First-principles data

r2SCAN+rVV10 run on monoclinic Hf0.5Zr0.5O2, space group P21/c, doped with aluminum (6.25% of cation sites) and containing 1.56% compensating oxygen vacancies, polar-phase (001) in-plane lattice, ε_∥ = -2%, this phase in its lowest-energy epitaxial orientation, single quasirandom Hf15Zr15Al2O63 supercell (remark: not checked against measurements) finished: shortest pseudocubic lattice parameter = 4.919 Å, middle pseudocubic lattice parameter = 5.135 Å, longest pseudocubic axis = 5.337 Å
PBE0-D3(BJ)//ωB97X-D3(BJ) run on gas-phase ion-pair formation e⁻ + AlMe2(OCH2CF3) → AlMe(OCH2CF3)⁺ (rearranged) + CH3⁻ + e⁻ (remark: not checked against measurements) finished: thermodynamic threshold energy at 0 K = 9.65 eV